{"compound": "Y2Ni2Cu3", "space_group": "C2/m", "system": "(100) surface, 4.4 Å film", "method": "r²SCAN", "average nearest-neighbor distance ⟨dNN⟩ [Å]": 2.460, "separation of the film's two opposite outermost atomic planes [Å]": 2.606, "min. internuclear distance [Å]": 2.278}
{"compound": "Ga6Cu3La2", "space_group": "P-62m", "system": "(10-10) slab, thickness t = 19.7 Å", "method": "HSE", "remark": "doubtful: it includes the strain energy of another functional's geometry", "specific surface energy [J m⁻²]": 1.15}
{"compound": "LuYLa2O6", "space_group": "P21/c", "system": "Ti replacing Lu, 1/4 substitution", "method": "r²SCAN", "a [Å]": 5.824, "lattice constant b [Å]": 6.017, "length of lattice vector c [Å]": 10.18, "mean distance between the dopant and its 6 nearest neighbours [Å]": 2.099, "volume change per atom [%]": -1.790}
{"compound": "HfGe4SiN8", "space_group": "R3m", "system": "neutral missing N atom (next to 4 Ge), vs. pure elements, 28 atoms/cell", "method": "revTPSS", "remark": "doubtful: it includes the strain energy of another functional's geometry", "defect formation energy [eV]": 2.53}
{"compound": "NiPt2Fe3", "space_group": "P4/mmm", "system": "(110) slab, thickness t = 7.5 Å", "method": "GGA-PBEsol", "DOS near EF (about ±0.2 eV) [states/eV per atom]": 1.049, "spin polarization ratio near the Fermi energy [%]": -57.73, "largest on-site spin moment [Bohr magnetons]": 3.110}
{"compound": "Al4CuNi3", "space_group": "Pmmm", "system": "Ge replacing Al (next to 8 Ni), 1/16 substitution", "method": "GGA-PBEsol", "energy of substitution [eV]": 0.99}
{"compound": "HfNbMn2", "space_group": "P4/mmm", "method": "MVS", "DOS near EF (about ±0.2 eV) [states/eV per atom]": 1.063, "avg. Fermi velocity vF [10⁵ m/s]": 3.773, "spin polarization ratio near the Fermi energy [%]": -25.75, "largest on-site spin moment [Bohr magnetons]": 2.137}
{"compound": "In10ReMnLa2", "space_group": "I4/mmm", "method": "GGA-PBEsol", "DOS near EF (about ±0.4 eV) [states/eV per atom]": 0.614, "spin polarization ratio near the Fermi energy [%]": -31.14, "largest on-site spin moment [Bohr magnetons]": 3.219, "alloy formation enthalpy from the P4/mmm parent compounds LaMnIn5 and LaReIn5 [meV/atom]": -0.633}
{"compound": "HgCd5Te6", "space_group": "R3", "system": "neutral missing Te atom (site 3 of 4), vs. pure elements, 24 atoms/cell", "method": "r²SCAN", "defect formation energy [eV]": 2.26}
{"compound": "Nb2O5", "space_group": "C2/m", "method": "HSE06+BSE", "remark": "doubtful: a label or description may not fit the structure that was computed", "binding energy E_bind of the lowest momentum-direct exciton [eV]": 0.660, "lowest optically allowed excitonic transition energy [eV]": 3.605, "index of refraction n at a wavelength of 589 nm accounting for electron-hole attraction": 2.207, "experimental value": "Nb2O5 (B, C2/c): refractive index 2.64 (at 632.8 nm)"}
{"compound": "UFe2P2", "space_group": "I4/mmm", "method": "GGA-PBEsol", "DOS near EF (about ±0.4 eV) [states/eV per atom]": 1.477, "spin polarization ratio near the Fermi energy [%]": 13.09, "largest on-site spin moment [Bohr magnetons]": 0.359}
{"compound": "VSr2N3", "space_group": "C2/c", "system": "Ta replacing vanadium, 1/4 substitution", "method": "GGA-PBEsol", "energy of substitution [eV]": 0.23}
{"compound": "CoFe7B4", "space_group": "Amm2", "system": "neutral Co-on-Fe antisite (site 5 of 5), vs. pure elements, 36 atoms/cell", "method": "HSE", "remark": "doubtful: it includes the strain energy of another functional's geometry", "defect formation energy [eV]": 0.11}
{"compound": "GaRh5Mg2B2", "space_group": "P4/mbm", "system": "Zn replacing Ga, 1/4 substitution", "method": "LDA", "remark": "doubtful: it includes the strain energy of another functional's geometry", "energy of substitution [eV]": 0.63}
{"compound": "GaAlAs2", "space_group": "Imm2", "system": "(100) surface, 5.6 Å film", "method": "LDA", "DOS near EF (about ±0.2 eV) [states/eV per atom]": 0.387}
{"compound": "Y2PdAg", "space_group": "Fm-3m", "system": "Au substituting for Ag, 1 in 8", "method": "PET-MAD-S 1.6 (machine-learned potential)", "energy of substitution [eV]": -1.28}